Calculated properties

RPBE on rescaled r2SCAN geometries gives brittle cleavage along a (100) sheet of Si solutes occupying Ti lattice sites in titanium nitride (Fm-3m) (Si sheet, 2.79 per nm² or 1 per 4 primitive cells of the plane, charge-balanced cell, separation between atomic planes 2.12 Å apart, outermost atoms Ti and N on either side) (remark: not checked against measurements) a change in rigid work of separation per Si atom relative to the pure crystal of -0.07 eV, a maximum traction under rigid separation (estimated at the r2SCAN peak-traction opening) of 27.8 GPa and a relative change in cohesive strength vs. the pure crystal (estimated at the r2SCAN peak-stress separation) of 3.4 %.